Computed values

Formula  Symmetry  Case  Theory  Remark  Highest zone-center phonon frequency [cm⁻¹]
Ga2Al5As4Sb3  R3m  -  PET-OMat-S (machine-learned potential)  without LO-TO splitting  359
trigonal TaNb6WC4  P3m1  -  PET-OMAD-S (machine-learned potential)  without LO-TO splitting  656
NaGaPH  P63mc  -  DFT (PBEsol)  without LO-TO splitting  1610
cubic Laves phase ScNi2  -  -  optPBE-vdW  without LO-TO splitting  320
hexagonal Y6FeAs2  P-62m  -  DFT (PBEsol)  without LO-TO splitting  192
monoclinic C4H7I2NS2  Cc  under 2.5 GPa  r2SCAN+D3(BJ)  without LO-TO splitting  3208
tetragonal CaCuAs  P4/nmm  -  PET-MAD-S 1.6 (machine-learned potential)  without LO-TO splitting  213
trigonal Pb3SSe2  P-3m1  +1.5% biaxial strain in (0001), no Poisson relaxation  r2SCAN meta-GGA  without LO-TO splitting  194
TiPo  P63/mmc  -  DFT (PBEsol)  without LO-TO splitting  233
hexagonal TaPd2Al  P6_3/mmc  -  PET-OMAD-S (machine-learned potential)  without LO-TO splitting  347
tetragonal ordered W1.5Mo1.5Ni  P4mm  -  HSE06 hybrid DFT  without LO-TO splitting  264
tetragonal ordered In0.8Ga0.2P  I-4  -  PET-OMat-S (machine-learned potential)  without LO-TO splitting  338
tetragonal Al2SnS  I-42d  -  SevenNet-0 (machine-learned potential)  without LO-TO splitting  305
tetragonal ordered In0.8Ga0.2Sb  I-4  -  PET-OMat-S (machine-learned potential)  without LO-TO splitting  185
Hg2ZnSb2  P3m1  -  PET-MAD-S 1.6 (machine-learned potential)  without LO-TO splitting  136
CaF2-type nickel disilicide  -  +1.5% biaxial strain in (001), no Poisson relaxation  GFN1-xTB (tight binding)  without LO-TO splitting  175